Calculated properties

crystal & symmetry & case & theory & remark & result \\
\hline
ScPd7Ge2 & - & (100) film, about 8 Å thick (on the ordered crystal's own axes), with Cu for the outermost Pd & PBEsol & - & nearest-neighbor distance averaged over all atoms 2.489 Å; vertical distance between the top and bottom atoms 6.773 Å \\
Pd1 Sb1 Sr1(11$\bar{2}$0) slab & P6$_{3}$/mmc & 4.5 Å film & r²SCAN & - & nearest-neighbor distance averaged over all atoms 2.782 Å; height difference between the highest and lowest nuclei in the film 3.386 Å; shortest interatomic contact 2.590 Å \\
S1 Se3 Sn1 Zr1 & Pmn2$_{1}$ & nanosheet, 1 layer & r2SCAN+D3(BJ) & - & nearest-neighbor distance averaged over all atoms 2.611 Å; vertical distance between the top and bottom atoms 3.135 Å; lattice parameter a 3.757 Å; b-axis lattice constant 6.651 Å \\
SrRuSi2 & - & (010) film, about 8 Å thick (on the ordered crystal's own axes), with Fe for the outermost Ru & PBEsol & - & nearest-neighbor distance averaged over all atoms 2.507 Å; vertical distance between the top and bottom atoms 6.511 Å; shortest interatomic distance between a substituted site and the remainder of the film 2.249 Å \\
Ba1 Na2 Se4 Si1(100) slab & I$\bar{4}$2m & 7.4 Å film & HSE06 & - & nearest-neighbor distance averaged over all atoms 2.520 Å; height difference between the highest and lowest nuclei in the film 6.696 Å; shortest interatomic contact 2.250 Å \\
Ce1 Ru1 Sn1(010) slab & C2/m & 4.8 Å film & r²SCAN & - & nearest-neighbor distance averaged over all atoms 2.356 Å; height difference between the highest and lowest nuclei in the film 3.113 Å; shortest interatomic contact 2.165 Å \\
Cu3 Zn1(0001) slab & P6$_{3}$/mmc & 8.4 Å film & r²SCAN & - & nearest-neighbor distance averaged over all atoms 2.536 Å; height difference between the highest and lowest nuclei in the film 6.468 Å; shortest interatomic contact 2.526 Å \\
Mg4 Sc1 Zn5(110) slab & P4/mmm & 9.2 Å film & r²SCAN & - & nearest-neighbor distance averaged over all atoms 2.806 Å; shortest interatomic contact 2.795 Å \\
C4 Nb1 Ta2 W1(110) slab & P4mm & 4.4 Å film & r²SCAN & - & nearest-neighbor distance averaged over all atoms 2.119 Å; height difference between the highest and lowest nuclei in the film 2.262 Å; shortest interatomic contact 2.067 Å \\
C1 Si1 Zr2(100) slab & Pmn2$_{1}$ & 9.6 Å film & PBEsol & - & nearest-neighbor distance averaged over all atoms 2.207 Å; height difference between the highest and lowest nuclei in the film 8.040 Å; shortest interatomic contact 1.964 Å \\
As3 Ga5 P1 Sb1(010) slab & Imm2 & 4.0 Å film & r²SCAN & - & nearest-neighbor distance averaged over all atoms 2.389 Å; height difference between the highest and lowest nuclei in the film 3.515 Å; shortest interatomic contact 2.276 Å \\
Au5 Pt4(110) slab & I4/mmm & 6.0 Å film & r²SCAN & - & nearest-neighbor distance averaged over all atoms 2.808 Å; height difference between the highest and lowest nuclei in the film 4.374 Å; shortest interatomic contact 2.767 Å \\
LaIr2Al2 & P4/nmm & (100) surface, 12.8 Å film & r²SCAN & - & nearest-neighbor distance averaged over all atoms 2.598 Å; height difference between the highest and lowest nuclei in the film 11.16 Å; shortest interatomic contact 2.405 Å \\
ordered W$_{0.5}$Mo$_{0.5}$S$_{2}$ & Cmm2 & nanosheet, 3 layers & r2SCAN+D3(BJ) & - & nearest-neighbor distance averaged over all atoms 2.400 Å; vertical distance between the top and bottom atoms 15.70 Å; mean interlayer d-spacing 6.292 Å \\
Rh2 Sr1(10$\bar{1}$0) slab & P6$_{3}$/mmc & 4.7 Å film & r²SCAN & - & nearest-neighbor distance averaged over all atoms 2.727 Å; height difference between the highest and lowest nuclei in the film 3.707 Å; shortest interatomic contact 2.449 Å \\
Ti1 W8(110) slab & I4/mmm & 20.1 Å film & r²SCAN & - & nearest-neighbor distance averaged over all atoms 2.711 Å; height difference between the highest and lowest nuclei in the film 17.86 Å; shortest interatomic contact 2.674 Å \\
Co3 Ta1 Ti2(101) slab & P4/mmm & 11.0 Å film & r²SCAN & - & nearest-neighbor distance averaged over all atoms 2.503 Å; height difference between the highest and lowest nuclei in the film 10.22 Å; shortest interatomic contact 2.432 Å \\
FeCo4Ni4 & I4/mmm & (001) surface, 6.9 Å film & r²SCAN & - & nearest-neighbor distance averaged over all atoms 2.429 Å; height difference between the highest and lowest nuclei in the film 5.344 Å; shortest interatomic contact 2.420 Å \\
Al (aluminium) & I4/mmm & (110) slab, 4.0 Å film & PBEsol & doubtful: the k-mesh, or the interpolation on it, may be too coarse & nearest-neighbor distance averaged over all atoms 2.835 Å; shortest interatomic contact 2.835 Å \\
C1 N1 Nb2 Ta2(11$\bar{2}$0) slab & P3m1 & 4.7 Å film & r²SCAN & - & nearest-neighbor distance averaged over all atoms 2.078 Å; height difference between the highest and lowest nuclei in the film 3.002 Å; shortest interatomic contact 1.991 Å \\
Cr$_{3}$C$_{2}$ (trichromium dicarbide) & Cmcm & (110) slab, 10.7 Å film & r²SCAN & - & nearest-neighbor distance averaged over all atoms 1.929 Å; height difference between the highest and lowest nuclei in the film 9.468 Å; shortest interatomic contact 1.865 Å \\
Ga1 Mn2 W1(110) slab & P4/mmm & 8.4 Å film & PBEsol & - & nearest-neighbor distance averaged over all atoms 2.468 Å; height difference between the highest and lowest nuclei in the film 7.063 Å; shortest interatomic contact 2.433 Å \\
Cr2 O6 Re1(100) slab & P4$_{2}$/mnm & 9.0 Å film & r²SCAN & - & nearest-neighbor distance averaged over all atoms 1.873 Å; height difference between the highest and lowest nuclei in the film 8.692 Å; shortest interatomic contact 1.782 Å \\
TaCu & - & (101) film, about 10 Å thick ({221} on the underlying cubic axes), with Ni for the outermost Cu & PBEsol & - & nearest-neighbor distance averaged over all atoms 2.567 Å; vertical distance between the top and bottom atoms 9.342 Å; shortest interatomic distance between a substituted site and the remainder of the film 2.466 Å \\
Cs2HgF6 & Fm-3m & (110) surface, 6.4 Å film & r²SCAN & - & nearest-neighbor distance averaged over all atoms 2.270 Å; height difference between the highest and lowest nuclei in the film 5.794 Å; shortest interatomic contact 1.953 Å \\
Ga1 In2 P2 Sb1(010) slab & Cm & 8.4 Å film & HSE06 & - & nearest-neighbor distance averaged over all atoms 2.467 Å; height difference between the highest and lowest nuclei in the film 7.280 Å; shortest interatomic contact 2.322 Å \\
GdCuS2 & P21/c & (110) surface, 9.3 Å film & PBEsol & - & nearest-neighbor distance averaged over all atoms 2.374 Å; height difference between the highest and lowest nuclei in the film 9.218 Å; shortest interatomic contact 2.201 Å \\
Cd1 Cu1 Ga1 S3(010) slab & Cm & 7.7 Å film & HSE06 & - & nearest-neighbor distance averaged over all atoms 2.286 Å; height difference between the highest and lowest nuclei in the film 6.316 Å; shortest interatomic contact 2.194 Å \\
AgCdAlTe3 & Cm & (010) surface, 11.1 Å film & HSE06 & - & nearest-neighbor distance averaged over all atoms 2.653 Å; height difference between the highest and lowest nuclei in the film 9.697 Å; shortest interatomic contact 2.533 Å \\
Sc2 Te1 & - & (100)-oriented film, about 8 Å thick, with In for the outermost Sc & PBEsol & - & nearest-neighbor distance averaged over all atoms 2.908 Å; vertical distance between the top and bottom atoms 5.438 Å; shortest interatomic distance between a substituted site and the remainder of the film 2.939 Å \\
Au1 Cu2 Zn1 & - & (110)-oriented film, about 9 Å thick ({101} on the underlying tetragonal axes), with Ag for the outermost Au & PBEsol & - & nearest-neighbor distance averaged over all atoms 2.565 Å; vertical distance between the top and bottom atoms 6.802 Å; shortest interatomic distance between a substituted site and the remainder of the film 2.690 Å \\
Ba2SnTe3 & C2/c & (001) surface, 9.0 Å film & HSE06 & - & nearest-neighbor distance averaged over all atoms 3.087 Å; height difference between the highest and lowest nuclei in the film 7.613 Å; shortest interatomic contact 2.924 Å \\